DFT results

Crystal & Space group & Case & Theory & Calculated bandgap energy [eV] & lab value \\
\hline
Rb2LiBiCl6 & Fm-3m & - & DFT-PBEsol & 3.54 & - \\
AuZn$_3$ & #221 & on the lattice of AuNi3 & HISS & 0.00 & unstrained AuZn3 (primitive cubic, Pm-3n): band gap 0 eV (a metal, no gap) \\